Relaxed structures from a DFT study of a Ge vacancy near the interface of HfO2 on Ge(001)

They can include metastable forms and reference structures, such as a clean host or a free molecule. Learned potentials proposed many of the starting structures, and made any amorphous part.

A periodic cell (Ge87H4Hf37O86, charge -2), relaxed in r2SCAN:
214
Lattice="11.3521 0 0 0 11.3521 0 -0.0988 -0.4446 27.7928" pbc="T T T"
Ge 0.334 2.426 0.503
Ge 8.148 5.497 0.522
Ge 5.857 7.912 0.49
Ge 11.108 8.728 0.499
Ge 2.633 0.043 0.611
Ge 5.098 3.206 0.634
Ge 3.276 4.977 0.618
Ge 8.799 11.252 0.694
Ge 9.817 6.99 1.704
Ge 7.078 9.753 1.723
Ge 4.201 1.351 1.937
Ge 4.199 6.851 1.941
Ge 1.458 4.071 1.952
Ge 6.929 4.051 2.027
Ge 1.314 9.871 1.999
Ge 10.088 1.362 2.095
Ge 11.291 5.58 3.187
Ge 5.662 11.199 3.217
Ge 2.784 8.373 3.292
Ge 8.485 8.386 3.273
Ge 8.491 2.716 3.38
Ge 2.782 2.651 3.464
Ge 5.647 5.559 3.467
Ge 0.016 11.228 3.546
Ge 7.081 1.221 4.731
Ge 9.921 4.197 4.737
Ge 1.36 6.942 4.708
Ge 4.237 9.81 4.704
Ge 4.218 4.106 4.83
Ge 7.092 7.013 4.791
Ge 9.876 9.765 4.808
Ge 1.425 1.286 4.936
Ge 5.682 2.67 6.178
Ge 11.317 2.761 6.216
Ge 2.788 5.551 6.181
Ge 8.537 5.612 6.208
Ge -0.013 8.357 6.194
Ge 5.647 8.42 6.172
Ge 8.47 11.202 6.213
Ge 2.853 11.178 6.259
Ge 4.304 1.255 7.646
Ge 9.912 1.295 7.609
Ge 7.091 4.149 7.575
Ge 1.406 4.151 7.647
Ge 4.174 7.034 7.583
Ge 7.087 9.767 7.643
Ge 9.961 6.976 7.693
Ge 1.396 9.767 7.663
Ge 5.626 5.6 8.941
Ge 2.851 2.684 9.027
Ge 8.518 2.754 9.01
Ge 0.145 5.656 9.109
Ge 2.746 8.316 9.137
Ge 8.602 8.489 9.107
Ge 11.227 11.132 9.053
Ge 5.684 11.165 9.075
Ge 1.404 1.203 10.369
Ge 7.138 1.274 10.402
Ge 4.249 4.198 10.416
Ge 10.029 4.161 10.381
Ge 7.067 6.999 10.36
Ge 4.197 9.802 10.508
Ge 1.193 7.221 10.777
Ge 10.12 9.643 10.752
Ge 5.692 2.709 11.706
Ge 8.537 5.582 11.71
Ge 0.066 2.659 11.777
Ge 2.754 5.583 11.833
Ge 2.735 -0.156 11.941
Ge 8.553 -0.105 11.872
Ge 5.737 8.44 11.89
Ge 7.427 3.794 13.018
Ge 4.119 1.494 13.068
Ge 4.424 6.781 13.206
Ge 10.236 1.133 13.327
Ge 1.284 4.207 13.251
Ge 7.124 9.877 13.361
Ge 9.191 6.935 13.69
Ge 2.261 9.832 14.101
Ge 6.229 5.422 14.211
Ge 5.37 -0.069 14.372
Ge 9.336 3.072 14.473
Ge 10.698 5.12 14.482
O 7.467 6.772 14.549
Ge 2.708 2.77 14.677
Ge 9.19 9.301 14.739
Ge 0.569 0.218 15.059
O 3.935 10.376 15.11
Ge 3.874 7.462 15.488
H 6.037 0.616 15.607
O 1.666 1.628 15.737
O 3.817 3.46 15.823
H 11.216 5.161 15.912
O 6.175 5.171 16.022
O 8.98 2.809 16.277
O 3.242 6.044 16.408
O 5.282 8.199 16.368
O 8.352 8.7 16.367
O 2.775 8.497 16.475
O 10.899 0.045 16.571
Hf 6.978 7.078 16.653
O 8.668 5.828 16.859
O -0.015 8.183 17.087
O 8.003 0.319 17.178
Hf 7.643 4.02 17.285
Hf 4.048 10.007 17.346
O 4.269 0.708 17.404
O 5.827 3.085 17.517
Hf 4.127 4.473 17.566
Hf 1.734 7.092 17.614
O 2.053 10.681 17.557
Hf 6.281 1.143 17.923
Hf 2.338 1.338 17.923
Hf 9.801 1.556 17.947
O 0.225 5.78 17.881
O 2.255 3.392 17.962
Hf 9.885 6.992 18.133
Hf 8.121 9.873 18.149
O 6.04 10.256 18.119
Hf 0.172 10.008 18.159
O 5.548 5.949 18.276
O 7.685 7.637 18.501
O 0.458 1.291 18.711
O 8.051 2.351 18.708
O 10.361 3.495 18.79
O 2.728 5.694 18.837
O 9.71 -0.224 18.883
O 7.82 4.832 19.031
O 9.85 8.859 19.012
Hf 0.852 4.271 19.142
O 1.59 8.368 19.084
O 3.874 9.782 19.397
O 5.7 0.963 19.805
O 4.246 3.793 19.819
O 2.837 1.145 19.893
Hf 6.683 6.393 19.858
O 10.021 6.262 19.965
O 7.66 10.222 20.123
O 0.497 10.418 20.127
Hf 9.012 3.883 20.408
O 5.954 8.184 20.479
Hf 5.628 10.246 20.47
O 1.229 3.028 20.734
Hf 3.316 5.478 20.795
Hf 2.361 9.166 20.784
Hf 0.843 1.012 20.94
O 10.127 1.662 20.862
Hf 4.426 2.106 20.903
O 1.17 5.535 20.857
Hf 9.548 10.295 20.921
O 7.836 5.428 21.295
O 3.299 7.4 21.303
O 5.3 5.798 21.429
O 10.401 4.426 21.773
Hf 10.799 6.68 21.812
O 9.421 8.505 21.854
O 4.16 9.618 21.934
O 8.022 3.006 22.015
O 0.794 8.294 22.006
O 1.935 10.865 22.066
O 5.377 0.373 22.212
O 10.8 -0.298 22.398
O 8.323 0.079 22.384
O 3.153 1.788 22.438
Hf 5.13 7.782 22.358
O 5.261 3.181 22.545
Hf 0.883 4.018 22.531
O 2.932 4.461 22.494
Hf 6.737 4.541 22.711
Hf 9.464 1.703 22.771
O 6.691 9.208 22.783
O 0.319 2.014 23.064
Hf 3.591 -0.085 23.309
O 6.698 6.71 23.321
O 9.473 6.436 23.366
Hf 0.6 9.736 23.434
O 0.648 5.844 23.455
Hf 6.734 -0.24 23.739
Hf 8.328 8.184 23.654
Hf 3.672 3.261 23.944
O 2.507 9.694 24.156
O 4.558 7.512 24.287
O 9.594 3.411 24.405
O 10.336 8.927 24.433
O 1.64 3.675 24.57
O 7.299 4.642 24.639
O 4.965 10.541 24.648
O 9.823 0.961 24.735
O 7.244 1.526 24.677
O 2.85 1.385 24.828
O 4.725 4.732 24.819
O 8.047 9.94 24.86
Hf 0.832 1.655 25.054
Hf 9.252 5.388 25.057
O 0.459 -0.361 25.154
Hf 5.999 6.289 25.254
Hf 1.357 5.711 25.402
O 8.04 7.049 25.448
Hf 3.603 8.817 25.586
Hf 9.829 10.479 25.626
O 2.137 7.488 25.731
Hf 8.662 2.285 25.808
O 10.916 5.721 26.113
O 5.183 7.78 26.644
O 10.982 2.338 26.651
O 8.597 4.106 26.907
O 2.479 4.853 26.859
O 8.623 0.461 26.997
H 5.481 2.364 27.017
H 0.351 7.925 26.99
O 3.275 9.972 27.181
O 1.462 0.836 27.606
O 6.674 6.016 27.57
O 9.905 9.656 27.602

A periodic cell (Ge87H4Hf37O86, charge -2), relaxed in r2SCAN:
214
Lattice="11.3521 0 0 0 11.3521 0 -0.0988 -0.4446 27.7928" pbc="T T T"
Ge 0.338 2.439 0.496
Ge 8.162 5.514 0.52
Ge 5.867 7.928 0.487
Ge 11.124 8.741 0.459
Ge 2.64 0.064 0.602
Ge 5.121 3.226 0.608
Ge 3.298 4.992 0.582
Ge 8.801 11.27 0.689
Ge 9.846 7.011 1.675
Ge 7.093 9.769 1.716
Ge 4.221 1.378 1.912
Ge 1.476 4.096 1.921
Ge 4.202 6.865 1.921
Ge 6.936 4.069 2.017
Ge 1.325 9.873 1.969
Ge 10.095 1.375 2.087
Ge 11.313 5.603 3.166
Ge 8.523 8.405 3.244
Ge 5.683 11.229 3.199
Ge 2.803 8.397 3.278
Ge 2.809 2.686 3.437
Ge 8.5 2.736 3.364
Ge 5.65 5.578 3.449
Ge 0.032 11.226 3.513
Ge 7.097 1.246 4.726
Ge 9.942 4.208 4.703
Ge 1.393 6.954 4.695
Ge 7.129 7.025 4.738
Ge 4.278 9.83 4.682
Ge 4.232 4.135 4.834
Ge 9.895 9.784 4.797
Ge 1.456 1.286 4.872
Ge 0.002 2.755 6.143
Ge 5.717 8.441 6.125
Ge 5.703 2.698 6.179
Ge 2.818 5.59 6.203
Ge 8.535 5.609 6.163
Ge 0.005 8.367 6.17
Ge 2.9 11.218 6.216
Ge 8.497 11.236 6.207
Ge 9.938 1.351 7.578
Ge 1.391 4.158 7.599
Ge 7.108 4.172 7.591
Ge 9.897 7.027 7.634
Ge 4.248 7.095 7.568
Ge 7.102 9.818 7.634
Ge 1.386 9.853 7.592
Ge 4.312 1.302 7.655
Ge 2.876 2.76 9.025
Ge 8.544 2.765 9.014
Ge -0.029 5.586 8.991
Ge 5.659 5.627 8.976
Ge 2.831 8.504 9.028
Ge 11.26 11.198 9.015
Ge 5.727 -0.126 9.078
Ge 8.608 8.531 9.1
Ge 2.131 6.319 9.774
Ge 1.455 1.236 10.341
Ge 7.248 1.245 10.45
Ge 9.988 4.176 10.446
Ge 7.157 6.994 10.394
Ge 4.302 4.214 10.476
Ge 4.241 9.869 10.508
Ge 10.275 9.587 10.672
Ge 0.101 2.658 11.758
Ge 5.864 2.759 11.757
Ge 5.732 8.418 11.838
Ge 8.719 -0.172 11.879
Ge 2.804 -0.077 11.938
Ge 8.719 5.754 11.858
Ge 2.777 5.53 11.974
Ge 4.252 1.513 13.077
Ge 7.538 3.954 13.092
Ge 4.404 6.822 13.237
Ge 10.358 7.234 13.189
Ge 1.326 4.106 13.306
Ge 7.103 9.902 13.259
Ge 10.265 1.186 13.355
Ge 2.269 9.848 14.038
Ge 6.188 5.488 14.274
Ge 5.388 -0.105 14.399
Ge 9.395 3.153 14.516
Ge 10.842 5.156 14.475
Ge 8.435 8.278 14.549
Ge 2.773 2.697 14.67
O 7.061 7.046 14.76
Ge 0.595 0.203 15.05
O 3.947 10.33 15.09
Ge 3.818 7.498 15.509
H 6.08 0.498 15.648
O 1.694 1.586 15.735
O 3.805 3.445 15.848
H 0.029 5.236 15.898
O 6.093 5.134 16.077
O 9.003 2.818 16.302
O 3.223 6.055 16.42
O 2.657 8.513 16.43
O 8.241 8.616 16.38
O 10.888 -0.019 16.526
O 5.143 8.23 16.535
O 8.56 5.822 16.875
Hf 6.762 7.015 16.864
O 11.283 8.153 17.082
O 7.976 0.314 17.171
Hf 7.626 3.991 17.306
O 4.248 0.689 17.397
Hf 3.998 9.987 17.365
O 5.806 3.066 17.549
Hf 4.095 4.458 17.574
Hf 1.681 7.072 17.602
O 2.023 10.674 17.572
Hf 6.252 1.119 17.936
Hf 2.316 1.329 17.923
Hf 9.779 1.549 17.944
O 0.172 5.767 17.911
O 2.229 3.383 17.957
Hf 9.821 6.972 18.125
Hf 8.096 9.863 18.123
Hf 0.138 9.978 18.136
O 6.018 10.248 18.137
O 5.514 5.969 18.341
O 7.655 7.613 18.595
O 0.428 1.301 18.687
O 8.035 2.322 18.72
O 10.32 3.489 18.804
O 2.69 5.68 18.834
O 9.694 -0.243 18.854
O 9.815 8.844 18.994
Hf 0.82 4.25 19.145
O 7.753 4.79 19.072
O 1.57 8.358 19.067
O 3.855 9.768 19.41
O 5.672 0.948 19.816
O 4.216 3.786 19.816
O 2.806 1.131 19.891
O 9.959 6.26 19.97
Hf 6.679 6.366 19.956
O 7.646 10.219 20.103
O 0.462 10.409 20.112
Hf 8.978 3.846 20.429
O 5.935 8.165 20.517
Hf 5.617 10.227 20.481
O 1.199 3.011 20.735
Hf 3.284 5.47 20.791
Hf 2.333 9.153 20.778
Hf 0.814 0.996 20.941
O 10.094 1.646 20.859
Hf 4.396 2.094 20.897
O 1.139 5.522 20.853
Hf 9.532 10.276 20.902
O 3.272 7.389 21.304
O 7.816 5.387 21.354
O 5.266 5.777 21.469
O 10.375 4.416 21.771
Hf 10.77 6.668 21.799
O 9.391 8.494 21.843
O 4.131 9.603 21.941
O 7.995 2.975 22.043
O 0.765 8.285 21.997
O 1.911 10.85 22.058
O 5.355 0.354 22.215
O 10.779 -0.311 22.389
O 8.302 0.048 22.382
O 3.126 1.772 22.434
Hf 5.092 7.774 22.385
O 5.239 3.141 22.535
Hf 0.854 4.003 22.532
O 2.904 4.439 22.481
Hf 9.438 1.671 22.776
Hf 6.697 4.505 22.765
O 6.663 9.202 22.794
O 0.3 1.995 23.054
Hf 3.57 -0.099 23.307
O 6.686 6.707 23.336
O 9.466 6.44 23.367
Hf 0.581 9.725 23.431
O 0.632 5.832 23.455
Hf 6.715 -0.247 23.742
Hf 8.313 8.183 23.655
Hf 3.65 3.243 23.931
O 2.491 9.678 24.152
O 4.534 7.492 24.307
O 9.611 3.415 24.409
O 10.315 8.925 24.426
O 1.622 3.661 24.562
O 9.825 0.962 24.739
O 7.26 1.527 24.653
O 7.319 4.631 24.672
O 4.771 4.718 24.734
O 4.944 10.534 24.652
O 2.837 1.374 24.823
O 8.029 9.937 24.865
O 0.448 -0.373 25.148
Hf 0.814 1.646 25.051
Hf 9.267 5.39 25.058
Hf 6.007 6.289 25.265
Hf 1.357 5.712 25.391
O 8.042 7.048 25.449
Hf 3.594 8.819 25.593
Hf 9.813 10.479 25.623
O 2.123 7.49 25.741
Hf 8.663 2.3 25.806
O 10.928 5.718 26.125
O 10.973 2.34 26.647
O 5.189 7.791 26.641
O 2.543 4.843 26.796
O 8.615 4.112 26.916
H 0.344 7.966 26.931
O 8.611 0.472 26.989
H 5.508 2.393 26.988
O 3.279 9.984 27.177
O 1.464 0.85 27.591
O 6.679 6.026 27.564
O 9.906 9.673 27.596

A periodic cell (Ge87H4Hf37O86, charge -3, net moment 1 μB), relaxed in r2SCAN:
214
Lattice="11.3521 0 0 0 11.3521 0 -0.0988 -0.4446 27.7928" pbc="T T T"
Ge 0.43 2.514 0.486
Ge 8.103 5.482 0.456
Ge 6.062 7.842 0.456
Ge 11.025 8.812 0.498
Ge 2.69 0.067 0.601
Ge 8.709 0.049 0.744
Ge 5.113 3.255 0.711
Ge 3.348 5.055 0.706
Ge 9.709 7.053 1.662
Ge 6.964 9.878 1.702
Ge 4.271 6.984 1.916
Ge 4.19 1.402 1.985
Ge 1.478 4.158 1.974
Ge 1.297 9.924 1.967
Ge 10.122 1.458 2.065
Ge 6.945 4.112 2.074
Ge 11.253 5.659 3.156
Ge 8.402 8.485 3.226
Ge 5.667 -0.041 3.276
Ge 2.776 8.43 3.269
Ge 8.516 2.777 3.398
Ge 2.757 2.708 3.482
Ge 5.631 5.639 3.475
Ge -0.002 11.286 3.521
Ge 9.916 4.271 4.742
Ge 1.341 7.001 4.688
Ge 4.219 9.876 4.696
Ge 7.073 1.312 4.772
Ge 4.21 4.164 4.829
Ge 7.076 7.088 4.793
Ge 9.836 9.813 4.767
Ge 1.393 1.335 4.936
Ge 5.669 2.749 6.2
Ge 11.286 2.811 6.222
Ge 2.758 5.593 6.173
Ge 8.506 5.666 6.204
Ge 11.293 8.399 6.158
Ge 5.603 8.466 6.178
Ge 2.833 11.225 6.243
Ge 8.445 11.245 6.208
Ge 4.26 1.322 7.635
Ge 9.876 1.332 7.604
Ge 7.078 4.193 7.593
Ge 4.171 7.029 7.593
Ge 1.371 9.795 7.606
Ge 7.037 9.828 7.641
Ge 1.365 4.211 7.652
Ge 9.917 7.029 7.678
Ge 2.812 2.744 9.027
Ge 8.501 2.793 9.032
Ge 5.634 5.607 8.989
Ge 11.218 11.158 8.996
Ge 5.631 -0.113 9.075
Ge 0.047 5.668 9.113
Ge 2.677 8.306 9.074
Ge 8.527 8.512 9.084
Ge 1.364 1.227 10.326
Ge 7.075 1.345 10.431
Ge 7.136 6.938 10.396
Ge 4.133 9.784 10.418
Ge 4.218 4.2 10.457
Ge 9.918 4.23 10.461
Ge 1.117 7.254 10.736
Ge 10.134 9.636 10.658
Ge 8.628 -0.055 11.739
Ge 0.006 2.659 11.748
Ge 5.608 8.311 11.742
Ge 5.643 2.733 11.841
Ge 2.716 5.663 11.785
Ge 2.632 11.135 11.867
Ge 8.749 5.842 11.957
Ge 7.29 4.134 13.032
Ge 7.075 9.877 12.969
Ge 4.13 1.262 13.137
Ge 1.421 4.094 13.179
Ge 10.041 1.256 13.327
Ge 4.145 6.988 13.283
Ge 1.118 9.698 13.357
Ge 5.914 5.642 14.277
Ge 5.543 11.117 14.403
Ge 9.028 3.128 14.477
Ge 10.933 4.628 14.642
Ge 8.214 8.41 14.583
Ge 3.08 8.832 14.593
Ge 2.699 2.557 14.662
O 6.835 7.184 14.746
Ge 0.307 0.2 14.952
Ge 9.998 6.747 15.215
O 4.425 9.978 15.297
H 6.294 0.497 15.541
O 1.497 1.503 15.617
H 0.069 4.274 16.065
O 5.94 5.218 16.055
O 3.584 2.897 16.156
O 8.777 2.914 16.317
O 2.975 5.633 16.32
O 2.611 8.469 16.281
O 7.713 8.921 16.267
O 11.248 7.337 16.374
O 10.74 0.071 16.532
O 8.738 6.06 16.528
Hf 6.563 7.165 16.867
O 8.015 0.399 17.272
O 4.944 8.013 17.307
O 4.33 0.58 17.372
Hf 7.537 4.124 17.43
Hf 1.831 6.899 17.361
O 2.087 10.72 17.424
O 5.83 3.038 17.501
Hf 4.018 4.435 17.511
Hf 4.013 9.81 17.486
Hf 2.465 1.377 17.697
Hf 6.229 1.102 17.938
Hf 9.771 1.499 17.928
O 2.162 3.387 18.109
O 10.032 8.868 18.059
Hf 8.163 9.863 18.122
O 0.272 5.798 18.228
Hf 9.869 6.846 18.214
Hf 0.275 10.2 18.22
O 6.069 10.269 18.24
O 6.025 5.603 18.389
O 7.768 7.679 18.514
O 0.517 1.039 18.652
O 8.036 2.52 18.812
O 10.48 3.277 18.81
O 2.97 5.814 18.806
O 1.599 8.443 18.828
O 8.542 5.121 18.889
O 9.688 -0.239 18.981
Hf 0.823 4.197 19.304
O 3.88 9.821 19.52
O 5.764 0.96 19.848
O 2.862 1.129 19.759
O 4.255 3.736 19.772
Hf 6.949 6.413 19.95
O 7.741 10.107 20.145
O 10.041 6.87 20.166
O 0.404 10.292 20.203
Hf 9.06 3.656 20.412
O 6.03 8.117 20.49
Hf 5.708 10.192 20.507
Hf 2.367 9.041 20.734
Hf 0.976 0.923 20.846
Hf 4.409 2.064 20.84
O 1.296 2.916 20.825
Hf 3.445 5.44 20.753
O 10.189 1.578 20.898
O 1.307 5.52 20.912
Hf 9.505 10.542 21.093
O 7.875 5.177 21.223
O 3.37 7.353 21.278
O 5.409 5.756 21.417
O 10.553 4.394 21.552
Hf 10.95 6.701 21.885
O 9.526 8.757 22.036
O 4.195 9.516 21.983
O 2.014 10.774 21.974
O 8.144 2.935 22.129
O 0.901 8.269 22.12
O 5.44 0.272 22.216
O 8.344 0.173 22.446
O 3.192 1.684 22.414
O 5.362 3.081 22.439
O 3.051 4.346 22.431
Hf 5.198 7.721 22.384
O 10.913 -0.158 22.516
Hf 1.037 3.984 22.59
Hf 6.778 4.448 22.76
O 6.748 9.173 22.793
Hf 9.674 1.767 22.905
Hf 3.646 -0.184 23.264
O 0.393 2.107 23.305
O 9.55 6.438 23.348
O 6.821 6.648 23.307
O 0.699 5.74 23.528
Hf 0.598 9.774 23.497
Hf 8.396 8.197 23.688
Hf 6.753 -0.246 23.79
Hf 3.847 3.167 23.906
O 4.616 7.456 24.289
O 2.475 9.768 24.261
O 9.603 3.38 24.404
O 1.906 3.684 24.608
O 4.926 4.682 24.617
O 10.392 8.977 24.564
O 4.997 10.416 24.636
O 7.421 4.524 24.693
O 9.459 0.943 24.756
O 6.845 1.567 24.768
O 3.114 1.366 24.861
O 8.036 9.906 24.911
Hf 9.377 5.357 25.067
O 0.374 -0.192 25.161
Hf 1.141 1.692 25.229
Hf 6.095 6.248 25.273
Hf 1.478 5.693 25.473
O 8.129 6.979 25.466
Hf 3.708 8.817 25.603
Hf 8.358 2.363 25.725
O 2.227 7.477 25.733
Hf 9.786 10.56 25.693
O 11.014 5.701 26.145
O 11.215 2.471 26.619
O 5.297 7.776 26.626
O 8.707 4.062 26.933
O 2.627 4.867 26.893
O 8.524 0.602 27.031
H 0.214 8.027 26.952
H 5.479 2.436 27.078
O 3.333 9.982 27.179
O 6.553 5.734 27.358
O 1.592 0.918 27.553
O 9.833 9.784 27.656

A periodic cell (Ge87H4Hf37O86, charge -3, net moment 1 μB), relaxed in r2SCAN:
214
Lattice="11.3521 0 0 0 11.3521 0 -0.0988 -0.4446 27.7928" pbc="T T T"
Ge 0.35 2.45 0.508
Ge 8.137 5.518 0.51
Ge 5.854 7.928 0.488
Ge 11.077 8.766 0.451
Ge 2.652 0.06 0.603
Ge 5.089 3.221 0.65
Ge 3.275 4.993 0.708
Ge 8.784 11.263 0.68
Ge 9.823 7.006 1.675
Ge 7.079 9.756 1.723
Ge 4.205 1.357 1.953
Ge 1.463 4.053 2.01
Ge 6.933 4.066 2.026
Ge 4.214 6.874 1.971
Ge 1.292 9.888 1.971
Ge 10.089 1.362 2.082
Ge 11.269 5.567 3.182
Ge 5.656 11.183 3.216
Ge 2.763 8.387 3.284
Ge 8.482 8.379 3.26
Ge 8.491 2.719 3.373
Ge 2.778 2.622 3.497
Ge 5.654 5.564 3.483
Ge 0.003 11.225 3.543
Ge 7.079 1.212 4.718
Ge 9.921 4.183 4.75
Ge 1.345 6.932 4.691
Ge 4.227 9.803 4.707
Ge 4.219 4.098 4.832
Ge 7.101 7.013 4.802
Ge 9.858 9.761 4.802
Ge 1.409 1.262 4.957
Ge 5.676 2.649 6.171
Ge 11.294 2.724 6.243
Ge 2.77 5.534 6.168
Ge 8.528 5.59 6.21
Ge 11.317 8.335 6.174
Ge 5.63 8.4 6.18
Ge 8.456 11.201 6.218
Ge 2.843 11.158 6.266
Ge 4.274 1.262 7.649
Ge 1.392 4.133 7.645
Ge 7.096 4.105 7.567
Ge 4.176 6.973 7.583
Ge 1.386 9.724 7.636
Ge 7.056 9.777 7.643
Ge 9.906 1.254 7.659
Ge 9.944 6.962 7.687
Ge 5.606 5.501 8.935
Ge 8.52 2.748 9.044
Ge 2.819 2.679 9.053
Ge 0.129 5.637 9.103
Ge 2.714 8.259 9.091
Ge 8.553 8.458 9.084
Ge 11.237 11.049 9.069
Ge 5.649 11.184 9.083
Ge 7.047 6.924 10.292
Ge 1.379 1.164 10.376
Ge 7.092 1.305 10.427
Ge 10.035 4.176 10.431
Ge 4.132 9.762 10.434
Ge 4.213 4.166 10.478
Ge 1.171 7.202 10.764
Ge 10.082 9.565 10.762
Ge 5.645 8.343 11.733
Ge 8.623 -0.053 11.78
Ge 0.049 2.616 11.81
Ge 5.647 2.683 11.82
Ge 8.601 5.696 11.763
Ge 2.789 5.638 11.891
Ge 2.664 11.093 11.931
Ge 7.342 4.007 13.028
Ge 7.252 9.729 13.004
Ge 4.242 1.189 13.167
Ge 1.483 4.029 13.235
Ge 4.287 6.996 13.343
Ge 8.894 7.769 13.297
Ge 10.044 1.242 13.38
Ge 1.164 9.622 13.432
Ge 6.192 5.707 14.218
O 7.311 7.173 14.347
Ge 5.726 11.045 14.385
Ge 9.122 3.173 14.541
Ge 2.749 2.455 14.67
Ge 3.189 8.832 14.652
Ge 11.073 4.637 14.769
Ge 0.285 0.122 14.987
Ge 10.41 6.924 15.139
O 4.475 10.051 15.262
H 6.425 0.466 15.532
O 1.526 1.399 15.589
O 6.546 5.353 15.97
O 0.397 7.692 16.014
H 0.205 4.078 16.12
O 3.49 2.86 16.223
O 8.725 2.992 16.348
O 7.943 9.266 16.252
O 9.14 6.584 16.432
Hf 7.084 7.558 16.438
O 2.908 8.468 16.381
O 3.084 5.673 16.452
O 10.753 0.024 16.573
O 5.364 8.131 17.081
Hf 1.849 7 17.333
O 4.37 0.548 17.365
O 8.055 0.53 17.401
Hf 7.315 4.092 17.375
O 5.689 2.978 17.491
Hf 4.199 9.787 17.477
O 2.133 10.694 17.452
Hf 2.47 1.345 17.667
Hf 3.862 4.373 17.684
Hf 6.219 1.095 18.011
O 0.192 5.895 17.964
Hf 9.758 1.59 18.08
Hf 8.238 9.921 18.122
O 2.06 3.341 18.163
Hf 0.315 10.216 18.219
O 10.13 8.777 18.273
O 6.148 10.329 18.31
O 5.623 5.402 18.413
Hf 9.785 6.816 18.354
O 7.765 7.73 18.465
O 0.539 1.086 18.637
O 8.298 5.274 18.647
O 8.045 2.637 18.917
O 10.459 3.421 18.892
O 2.667 5.697 18.945
O 1.611 8.429 18.851
O 9.757 -0.243 18.998
Hf 0.816 4.406 19.286
O 3.924 9.819 19.497
Hf 6.628 6.467 19.683
O 2.91 1.159 19.768
O 5.766 0.999 19.916
O 4.138 3.755 19.935
O 10.111 6.062 20.234
O 7.774 10.117 20.189
O 0.533 10.355 20.201
Hf 9.007 4.017 20.342
O 5.887 8.163 20.403
Hf 5.76 10.246 20.549
Hf 2.368 9.145 20.707
Hf 1.085 1.014 20.807
O 1.278 3.038 20.802
O 10.301 1.355 20.908
Hf 4.408 2.086 20.949
Hf 3.313 5.448 20.886
O 7.691 5.423 21.037
O 1.143 5.535 21.06
Hf 9.526 10.626 21.1
O 3.289 7.402 21.261
O 5.27 5.811 21.436
O 8.002 3.094 21.948
O 10.374 3.931 21.87
O 9.516 8.59 21.88
Hf 10.908 6.772 21.968
O 4.139 9.607 21.98
O 0.887 8.293 22.093
O 1.95 10.848 22.052
O 5.361 0.4 22.26
Hf 5.117 7.799 22.319
O 8.271 0.332 22.371
O 3.087 1.773 22.431
O 5.256 3.211 22.597
Hf 0.919 3.951 22.639
O 2.945 4.493 22.623
Hf 6.73 4.571 22.621
O 6.69 9.292 22.628
O 10.729 -0.356 22.702
Hf 9.613 1.938 22.786
O 6.72 6.766 23.248
Hf 3.591 -0.095 23.306
O 0.363 2.022 23.303
O 9.4 6.392 23.288
Hf 0.595 9.726 23.519
O 0.524 5.758 23.554
Hf 8.322 8.203 23.555
Hf 6.727 -0.16 23.753
Hf 3.747 3.293 24.038
O 4.578 7.526 24.261
O 2.476 9.83 24.282
O 9.47 3.428 24.425
O 10.359 8.875 24.525
O 7.242 4.686 24.564
O 4.986 10.479 24.634
O 9.534 0.984 24.684
O 1.724 3.702 24.701
O 6.918 1.577 24.833
O 8.016 9.924 24.759
O 3.013 1.423 24.893
O 4.687 4.758 24.979
Hf 9.226 5.402 25.051
O 0.376 -0.268 25.228
Hf 1.018 1.659 25.226
Hf 6.009 6.324 25.23
O 8.024 7.062 25.407
Hf 1.334 5.714 25.496
O 2.15 7.498 25.647
Hf 3.638 8.841 25.576
Hf 9.77 10.528 25.567
Hf 8.463 2.282 25.79
O 10.86 5.747 26.149
O 5.188 7.797 26.639
O 11.026 2.377 26.66
O 8.528 4.133 26.872
O 8.556 0.48 26.994
H 5.453 2.374 27.03
O 2.382 4.963 27.018
H 0.351 7.974 26.956
O 3.302 9.956 27.203
O 1.538 0.909 27.569
O 6.666 6.04 27.565
O 9.872 9.692 27.553
